Calculated properties

Task: estimate the r²SCAN+rVV10 with PBEsol's Born charges and ε∞ result for Y/V co-substituted anatase TiO$_2$ with 1 Y and 1 V on the Ti sublattice per 16 f.u. (most stable of the configurations tested, unstressed P1 structure, axes as in ideal anatase with a ≤ b, single-domain constant-strain values at 0 K) (remark: this method missed its lab check; the cell is polar, so this may be a frozen ferroelectric's response).
Answer: lowest eigenvalue of ε(0) 25.5, middle eigenvalue of the static dielectric tensor 46.1 and maximum principal static relative permittivity 59.6

Task: estimate the r²SCAN+rVV10 result for Br-substituted hydroxylated MgO(111) (13.1 bridging OH/nm² before substitution, 1.1 OH/nm² replaced) (lateral cell area of 0.92 nm²).
Answer: N$_{broken}$ (back bonds, per cell) 0

Q: What does r2SCAN give for an O atom (bonded to 3 Ga; 2.96 Å from the defect) at an O vacancy holding one H (charge -1; as H on metal; the missing O was bonded to 3 Ga; nearest metals Ga at 1.5 Å, Ga at 1.7 Å, Ga at 2.0 Å, Ga at 3.1 Å and Ga at 3.3 Å) in Ga$_2$O$_3$ in the amorphous phase (remark: not checked against measurements; a learned potential made the glass; metals trap two of the electrons; without the cell's charged background, about 0.2 eV higher per unit of positive charge; with the core hole its sign may differ)?
A: The O 1s BE shift (initial state only) vs. mean O BE of the defect-free film is -0.82 eV and the ΔE$_B$(O 1s, initial state) with respect to the same site in the defect-free cell is -0.38 eV.

Q: What does rev-vdW-DF2//r²SCAN+rVV10 give for the etch step (*Ge)GeI3 + I(g) → *Ge• + GeI4(g) (I• breaking the last Ge-Ge back bond) on Ge(111) with a full layer of H, one on each top Ge atom (lateral cell area of 1.25 nm²) (remark: not checked against measurements; its electronic state is in doubt; other bonds change too; without the halogen atom's spin-orbit coupling)?
A: The reaction energy from the separated reactants to the separated products is -0.39 eV and the reaction energy from the separated reactants to the adsorbed products, before desorption is -0.82 eV.

Q: What does RPBE//rev-vdW-DF2 give for NH$_3$ on Ru/Si-terminated CsCl-type RuSi(110) precovered with 10.3 Si atoms per square nanometre (simulation cell of 0.97 nm² in the surface plane) (remark: the same calculation in rev-vdW-DF2 missed its lab check on clean surfaces)?
A: The adsorption energy (negative values indicate binding) is -0.21 eV and the change in adsorbate binding energy from the clean surface (positive = weakened, negative = strengthened) is 0.31 eV.

Q: What does HSE06 ΔSCF on r²SCAN+rVV10 geometries give for a C atom (in a molecule with no bond to the surface; bonded to 3 H and O; one of 3 alike) of intact adsorbed Si(nPr)(OMe)3 on α-cristobalite SiO2(101) with 4.9 single silanols per nm² (coverage 0.61 per nm²) (remark: its lab check passed, but had no case like this)?
A: The C 1s core-level binding energy (CLBE, from the surface's pre-adsorption vacuum level, aligned to one measured peak) is 292.49 eV.

Q: What does r2SCAN give for P interstitial in a-Ru$_{72}$B$_{28}$ (starting positions at the largest voids, after relaxation, mean over sites) (remark: not checked against measurements; a learned potential made the glass)?
A: The solution energy referenced to bulk P is -0.88 eV.

Q: What does r2SCAN give for S$_{\mathrm{O}}$-Sr$_{\mathrm{Hf}}$ in m-HfO$_2$ (charge +2, on the O site with 3 Hf at 2.04 to 2.14 Å, atom: Sr with 7 O at 2.22 to 2.82 Å and 1 S at 3.00 Å, part of the defect)?
A: The ground-state Bader charge of Sr is 1.60 e.

Task: estimate the r²SCAN + T-matrix and Boltzmann transport result for the point defect Ru$_{\mathrm{In}}$ in c-In$_2$O$_3$ (site In (S$_6$), q = +2, 3 unpaired electrons, free-carrier scattering off, N$_{def}$ = 1×10²⁰/cm³) (remark: this method missed its lab check on dopants that give free carriers; the defect's scattering is probably a little low; leaves out scattering by the defect's spin or reorientation; the change in the bonds probably reaches beyond the atoms calculated).
Answer: average phonon-defect scattering rate at 0.5 THz due to force-constant changes only 0.016 ns⁻¹, average phonon-defect scattering rate at 1 THz due to force-constant changes only 0.24 ns⁻¹, average phonon-defect scattering rate at 1.5 THz due to force-constant changes only 1.3 ns⁻¹, average phonon-defect scattering rate at 2 THz due to force-constant changes only 5.3 ns⁻¹, average phonon-defect scattering rate at 3 THz due to force-constant changes only 39 ns⁻¹ and average phonon-defect scattering rate at 4 THz due to force-constant changes only 65 ns⁻¹

Q: What does transition-state theory with Eckart tunneling on ωB97M-V//ωB97X-D3(BJ) give for the gas-phase ligand exchange MoO2Br2 + GeH4 → MoH(O)2Br + GeH3Br (remark: not checked against measurements)?
A: The log10 of the high-pressure-limit rate constant (cm³ molecule⁻¹ s⁻¹) at 100 °C is -30.6, the log10 of the high-pressure-limit rate constant (cm³ molecule⁻¹ s⁻¹) at 200 °C is -26.9, the log10 of the high-pressure-limit rate constant (cm³ molecule⁻¹ s⁻¹) at 300 °C is -24.5 and the log10 of the high-pressure-limit rate constant (cm³ molecule⁻¹ s⁻¹) at 400 °C is -22.8.

Q: What does r2SCAN give for an O atom (bonded to 3 Ga; 3.68 Å from the defect) at an O vacancy (charge +2; the missing O was bonded to 3 Ga; nearest metals Ga at 2.1 Å, Ga at 2.6 Å, Ga at 2.7 Å, Ga at 2.9 Å and Ga at 3.8 Å) in amorphous Ga-Zn oxide (Ga:Zn = 5:1) (remark: such values missed their lab check; a learned potential made the glass; includes a lasting rearrangement of the glass)?
A: The C_Q(¹⁷O) is 5.78 MHz and the asymmetry parameter η of the electric field gradient tensor is 0.78.

Task: estimate the r²SCAN+rVV10 result for the band of the skeletal bend at C bonded to two C, O and Ru (mixed with the skeletal bend at C bonded to two C and O; the 3rd highest in wavenumber of 4 such; one mode per cell) at the reacting site after the step Cu(acac)2 → Cu(acac)* + acac* on bare Ru(0001) (1.0 nm² cell) (remark: the product may have lower forms).
Answer: relative weight of the specified vibration in the band 26 %

Task: estimate the r²SCAN+rVV10//rev-vdW-DF2 result for Ir(CO)(a) → Ir(a) + CO(a) on the (100) face of iridium (remark: this method puts whole depositions too far uphill).
Answer: surface reaction energy ΔE, each adsorbate in its own cell -0.08 eV

Task: estimate the r2SCAN result for an In atom (bonded to 5 O; to 6 O without the defect; 3.79 Å from the defect) at an O vacancy with one H 2.3 Å away (charge -1; as H on metal; the missing O was bonded to 3 In and 1 Ga; the metals nearest to the vacant site are In at 1.9 Å, In at 1.9 Å, Ga at 2.1 Å, In at 2.6 Å and Ga at 3.6 Å) in InGaZnO$_4$ in the amorphous phase (remark: not checked against measurements; a learned potential made the glass; it may ionize in a larger cell; metals trap two of the electrons, and in HSE06 such forms are almost never as stable as charge +1; without the cell's charged background, about 0.2 eV higher per unit of positive charge; with the core hole its sign may differ).
Answer: In 1s BE shift (initial state only) vs. mean In BE of the defect-free film 0.08 eV and ΔE$_B$(In 1s, initial state) with respect to the same site in the defect-free cell 0.16 eV

Task: estimate the HSE06 result for Ga$_{\mathrm{Hf}}$-Y$_{\mathrm{Hf}}$ in ordered Hf$_{0.5}$Zr$_{0.5}$O$_2$ (space group No. 7) (polar orthorhombic phase, Hf and Zr in alternate (001) planes, charge -1, spin 1/2, about C1 symmetry, nucleus: O with 1 Ga at 1.95 Å, 1 Zr at 2.27 Å and 1 Y at 2.52 Å, with the most spin) (remark: a lower, rearranged state exists).
Answer: ¹⁷O Fermi contact term -49.7 MHz, anisotropic ¹⁷O hyperfine coupling constant b (A∥ = a + 2b) -105 MHz, C$_Q$(¹⁷O) -10.9 MHz, η$_Q$ 0.61, atomic spin population (Voronoi partitioning) 0.685 electrons and l = 0 projected spin population in the atom's PAW sphere 0.011 electrons

Q: What does HSE06 give for interstitial carbon near the 4H-SiC(11$\bar{2}$0)/SiO$_2$ interface (d = 0.7 Å into a-SiO$_2$ (interface 2), coordination 1 C + 1 O for charge +2 and 1 O + 2 Si for charge -2) (remark: one site in one model; shallow levels aren't counted; includes a wider rearrangement of the stack)?
A: The lowest-formation-energy charge state with the Fermi level at the valence band edge of 4H-SiC is 2 e and the stable charge q for a Fermi energy at the 4H-SiC conduction-band edge is -1 e.

Q: What does r²SCAN on r²SCAN+rVV10 geometries give for the adsorbed product of the step O-H* + SiH3(NiPr2) → O-SiH3* + HNiPr2 on GaN(0001) slab with a mixed top termination of 75% Ga–OH and 25% Ga–H$_2$O (at a coverage of 0.95/nm²) (remark: the slab has an unscreened polarization field; the surface is metastable, as it has a lower form; the product may have lower forms)?
A: The change in vacuum level on adsorption (after minus before) is 0.11 eV.

Task: estimate the PBEsol result for rock salt AlN with Sr on 8.33% of the cation sites and Hf on 8.33% of the cation sites (stress-free, one quasi-random Al40Sr4Hf4N48 cell) (remark: not checked against measurements).
Answer: unit-cell parameter a 4.232 angstrom

Task: estimate the optB88-vdW//rev-vdW-DF2 result for the reaction AlI3* → AlI2* + I* on Al-terminated Al3Ti(110) precovered with 15.0 F per nm² (1.4 nm² cell) (remark: the same calculation in rev-vdW-DF2 missed its lab check on clean surfaces' barriers; the layer has a lower arrangement that the search missed; the surface itself rearranges; the layer rearranges into a higher form than its reference, and a lower one may exist; may include a further rebuilding of the surface; any barrier to entering the layer is left out; only an estimate, as no saddle converged).
Answer: TS energy vs. gas-phase reactant -0.02 eV

Task: estimate the r²SCAN on r²SCAN+rVV10 geometries result for a Si atom (in H8NSi3; bonded to 3 H and N) of reacted trisilylamine (split into H8NSi3 (on Cu and O) and H (on Cu)) on bare Cu2O(111) (coverage 0.81 per nm²) (remark: another termination may be more stable; the surface is metastable, as it has a lower form; other products may be lower).
Answer: ground-state Bader charge of Si 2.71 e, Bader charge on core-ionised Si, counting the hole's positive charge 1.96 e and Bader electrons gained by the adsorbate upon core-hole creation (overestimates the charge transfer) 0.32

Q: What does HISS give for a vacancy of W in 2H-WSe2 (space group P63/mmc) (net spin 3 μB at charge -1 and 2 μB at charge -2) (remark: the spin is unsure; a lower electronic state was found; an unsure charge correction; such values missed their lab check)?
A: The E$_{rel}$ (q = -1, from the q = -2 geometry) is 0.15 eV, the electron–phonon coupling strength (Huang–Rhys factor) in charge state -1, from the geometry of charge state -2 is 12, the effective vibrational quantum ħΩ at charge -1 along the generalized coordinate Q between charge states -1 and -2 is 13 meV, the E$_{rel}$ (q = -2, from the q = -1 geometry) is 0.19 eV, the electron–phonon coupling strength (Huang–Rhys factor) in charge state -2, from the geometry of charge state -1 is 14 and the effective vibrational quantum ħΩ at charge -2 along the generalized coordinate Q between charge states -1 and -2 is 14 meV.

Q: What does RPBE//rev-vdW-DF2 give for the reaction NiCp(NO)* → Ni(cyclo[CCHCHCHCH])(NO)* + H* on Si-terminated NiSi2(111) precovered with 7.8 Cl per nm² (simulation cell of 1.15 nm² in the surface plane) (remark: the surface itself rearranges; the layer rearranges into a higher form than its reference, and a lower one may exist; it binds differently on the clean surface)?
A: The change in apparent activation energy relative to the clean surface, both measured from the gas phase is 2.63 eV.

Q: What does harmonic transition-state theory on rev-vdW-DF2 give for the reaction Mo(CH2CHCH2)Cp(CO)2* + O* → MoCp(CO)2* + CH2CH(CH2)O* on Mo(321) (remark: this method missed its lab check on barriers; an adsorbate's ring lies on the surface, and has nearly left its metal; the path may rise further; the barrier may be far too high, as the path may not begin at the reactant's lowest pose; only an estimate, as no saddle converged)?
A: The log10 of the site-normalized forward rate constant in s⁻¹ at unit coverages, 200 °C is -6.3, the log10 of the site-normalized forward rate constant in s⁻¹ at unit coverages, 300 °C is -2.8 and the log10 of the site-normalized forward rate constant in s⁻¹ at unit coverages, 400 °C is -0.4.

Q: What does PBEsol ΔSCF on r²SCAN+rVV10 geometries give for an N atom (in C9H24HfN3; bonded to 2 C and Hf; one of 3 alike) of the adsorbed product of the step O-H* + Hf(NEtMe)4 → O-Hf(NEtMe)3* + HNEtMe on hydroxylated wurtzite ZnO(10-10), with 3.0 terminal OH, 3.0 bridging OH and 3.0 H2O per nm² (coverage 0.75 per nm²) (remark: not checked against measurements; the product may have lower forms)?
A: The N 1s core-level shift relative to N bonded to 2 C and one Hf in gas-phase Hf(NEtMe)4 is -1.03 eV.

Task: estimate the r²SCAN+rVV10 result for the reaction SiH4(g) → SiH3* + H* (dissociative adsorption; SiH3 goes to the P atom and H to the In atom) at two bonded surface atoms (bare In and bare P) on clean InP(111)A-2×2 (1.80 nm² cell).
Answer: d(Si–P) at the TS (bond formed) 2.56 angstrom, d(H–In) at the TS (bond formed) 1.97 angstrom, TS bond length of the Si–H bond that is cleaved 1.68 angstrom and minimum possible magnitude of the imaginary frequency at the saddle point 286 1/cm

Q: What does B3LYP-D4/C-PCM give for the fourth transition state in the aqueous cleavage of the Si-Si bond of Si(SiH3)(OH)2-SiH3 (a cluster model of silicon) by HF2⁻ (4 further explicit waters, etchant at 1 mol/L, associative path; at this point: 3 H transfers)?
A: The Si-Si bond distance (bond to the leaving group) is 4.003 angstrom and the modulus of the imaginary frequency ω$_i$ is 764 1/cm.

Task: estimate the r²SCAN molecular dynamics result for the recoil ejection of Ga from the surface of In$_{0.5}$Ga$_{0.5}$As(110) surface without adsorbates (T = 0 K, cell area A = 1.46 nm², E$_{recoil}$ = 6.373 eV, outward and ⊥ surface, Ga bound to 3 substrate As atoms, height −0.84 Å relative to the topmost atom, single trajectory).
Answer: kinetic energy of Ga along the surface normal at t = 113.87 fs 1.83 eV, kinetic energy of Ga along the surface normal at t = 139.46 fs 1.33 eV, kinetic energy of Ga along the surface normal at t = 169.72 fs 0.94 eV and kinetic energy of Ga along the surface normal at t = 198.54 fs 0.77 eV

Q: What does PBE0-D3(BJ)//ωB97X-D3(BJ) give for the gas-phase oxidative addition Pt(CH3)2(cod) + H2S → PtH(CH3)2(cod)(SH) (cod: 1,5-cyclooctadiene) (remark: the same calculation in ωB97M-V missed its lab check on transition metals' reaction enthalpies; the path may end in a higher isomer of the product)?
A: The heat of reaction ΔH at 298 K is 25.7 kJ/mol.

Q: What does ωB97M-V/C-PCM//B3LYP-D4 give for the process SiF$_2$(NH$_2$)(NHSiH$_3$) + H$_2$O$_2$ → SiH$_3$(NH$_2$) + SiF$_2$(NH$_2$)(OOH) in the aqueous phase (pure water as a continuum only, non-dissociated solutes at 1 mol/L) (remark: checked against only a few measurements)?
A: The free energy of reaction ΔG$_r$ (T = 25 °C) is -7.5 kJ/mol.

Q: What does HSE06 on r²SCAN+rVV10 geometries give for P-doped layered hexagonal Al$_{0.67}$Sc$_{0.33}$N, held flat, with P on 2.08% of anion sites (zero stress, one Al$_{32}$Sc$_{16}$PN$_{47}$ special quasirandom structure (SQS)) (remark: this method missed its lab check)?
A: The calculated energy gap (counting any defect levels) is 2.38 eV.

Task: estimate the PW6B95-D3(BJ)//ωB97X-D3(BJ) result for the product complex for the gas-phase ligand-exchange reaction SnCl$_2$ + AlH(CH$_3$)$_2$ → SnHCl + Al(CH$_3$)$_2$Cl (S = 0) (remark: not checked against measurements).
Answer: H − H(separated reactants) at 298 K -148.3 kJ/mol

Q: What does r2SCAN give for the point defect As$_{\mathrm{O}}$ in α-Al$_2$O$_3$ (space group No. 167) (net spin moment: 0 μB for charge +3, 1 μB for charge +2, metastable defect configuration for charge +3) (remark: it has rearranged away from the named sites; one charge is never the lowest (negative U); such barriers missed their lab check, and real ones can be far lower)?
A: The activation barrier for capture of an electron at charge +3, Marcus model is 1.20 eV, the classical hole-capture energy barrier from the crossing of the configuration-coordinate curves, initial charge +2 is 0.03 eV and the E$_b$ (Marcus), hole capture, q = +2 is 0.00 eV.